First-principles data

With HSE06, we obtain for lithium orthotellurate (space group R-3, rhombohedral) a formation energy of -1.79 eV/atom.